trigonal lanthana (P-3m1, trigonal), (10-10) in-plane biaxial strain of -1.2%
functional: DFT-LDA
unit-cell edge length c: 5.877 Å
D_calc: 7.032 g/cm3
mean NN distance: 2.394 Å
minimum first-shell coordination distance d_min of O: 2.334 Å
longest O bond length in the first coordination shell: 2.716 Å
ε⊥ (normal to the (10-10) plane): 1.383 %
experiment: unstrained La2O3 (P-3m1): density 6.51 g/cm³ (approximate); unstrained La2O3 (hexagonal, P-3m1): a = 3.938, c = 6.142 Å